Simulation summary

A neutral vacancy on the N sublattice in Zr2AlN MAX phase (N-rich) was studied in DFT-r2SCAN, where its defect formation energy equals 4.83 eV.

Within DFT-r2SCAN, a neutral vacancy on the Sc sublattice in CaSc5Pd6 [Cmmm] (Sc-rich) is found to have a defect formation energy of 1.96 eV.

A neutral Se vacancy in Zn2SiSe4 [I-4] (Se-rich) was studied in DFT-HSE06, where its defect formation energy equals 2.84 eV.

Within r2SCAN+rVV10, a neutral Cd vacancy in Mg2CdTe3 [Cc] (Cd-rich) is found to have a defect formation energy of 3.40 eV.